[r2SCAN+rVV10] a-SiO2 surface terminated by 4.1 Si-CH3 nm⁻², RuO4 adsorbed, 1.45 nm² periodic slab model (remark: not checked against measurements; a lower, reacted state exists; one patch of a glass that a learned potential made; the slab may have a lower form): molecular adsorption energy (negative if bound) = -0.55 eV